Computed values

PBEsol gives a neutral indium vacancy (V_In) in ordered In0.5Sc0.5N (Pmc2_1, orthorhombic) (32-atom supercell) a total spin moment per cell of 3.001 Bohr magnetons and a largest single-site spin moment (m_max) of 0.422 Bohr magnetons.
r2SCAN gives a neutral antimony vacancy (V_Sb) (next to 1 Al and 3 Ga) in ordered Ga0.75Al0.25P0.5Sb0.5 (Pm, monoclinic) (32-atom supercell) a total spin moment per cell of 1 Bohr magnetons and a largest single-site spin moment (m_max) of 0.179 Bohr magnetons.
PBEsol+SOC gives a platinum atom occupying a vanadium lattice site (Pt_V) in zircon-type yttrium orthovanadate (doped with 25% platinum) a total spin moment per cell of 1.031 Bohr magnetons, a largest single-site spin moment (m_max) of 0.462 Bohr magnetons and a magnitude of the largest atomic orbital magnetic moment of 0.550 Bohr magnetons.
r²SCAN+D3(BJ) predicts that Nb substituting for Si in alpha-cristobalite SiO2 (P41212) (12.5% Nb) has a total spin moment per cell of 1 Bohr magnetons and a largest single-site spin moment (m_max) of 0.429 Bohr magnetons.